DFT-PBEsol run on CsYIn2Cl6 in R3 finished: lattice parameter a = 7.761 Å, c-axis length = 19.80 Å
PET-OMAD-S (machine-learned potential) run on TiTaMo4 in Cmmm finished: volume = 15.7 Å^3/atom
DFT-r2SCAN run on MgZnGa6 in P4/mmm, No. 123, Al_Ga (next to 8 Ga, 2 Mg and 2 Zn), sublattice concentration 1/24 finished: substitution energy = -0.03 eV
DFT-r2SCAN run on Y3Ag2Al in P-3m1, (10-10) surface, 13.1 Å film finished: mean nearest-neighbour distance = 3.015 Å, vertical distance between the film's topmost and bottommost nuclei = 11.66 Å, shortest interatomic distance = 2.882 Å
r²SCAN+D3(BJ) run on Ca2PbI6 in P-31m, No. 162 finished: lattice parameter a = 7.836 Å, c-axis length = 7.008 Å
DFT-r2SCAN run on RhNi4CuAl6 in Amm2, No. 38, neutral Cu_Ni (site 2 of 4), 24 atoms per supercell finished: density of states N(E) averaged over approximately EF ± 0.4 eV = 0.359 states/eV per atom
DFT-PBEsol run on WRh3Al2 (101) surface in P4/mmm, No. 123, film 11.0 angstroms in thickness finished: vacuum work function = 4.11 eV
DFT-PBEsol run on Cs3K2AuAs2 (11-20) surface in R-3m, No. 166, film 14.9 angstroms in thickness finished: electron affinity χ = 1.91 eV
MS1 run on CaNiAgGe in P4/nmm, No. 129 finished: density of states N(E) averaged over approximately EF ± 0.2 eV = 0.616 states/eV per atom
DFT-HSE06 run on ScSeS in P-1, No. 2 finished: volume = 21.4 Å^3/atom
r²SCAN+D3(BJ) run on CdZn6O7 in Imm2, No. 44, neutral V_O (site 3 of 4), 28-atom cell, chemical potentials of the pure elements finished: defect formation enthalpy ΔHf = 3.62 eV
HSE12s run on SrAuIn (100) surface in Pnma, No. 62, film 11.5 angstroms in thickness finished: vacuum work function = 3.79 eV
vdW-DF3-opt1 run on Pt3Ni2CuAl6 in Cmmm, No. 65 finished: density of states N(E) averaged over approximately EF ± 0.4 eV = 0.349 states/eV per atom
DFT-PBEsol run on In3Al2GaN5As in Cm, No. 8 finished: density of states N(E) averaged over approximately EF ± 0.4 eV = 0.091 states/eV per atom, enthalpy of mixing ΔH_mix from the Cm end members In3Ga3N5As and In3Al3N5As = -10.44 meV atom⁻¹
DFT-PBEsol run on YPd2Si in Pnma, (100) surface, 3.6 Å film finished: calculated bandgap energy = 0.00 eV
PET-MAD-S 1.6 (machine-learned potential) run on TaSn2 (0001) surface in P6422, No. 181, film 9.8 angstroms in thickness finished: surface energy γ = 1.22 J/m^2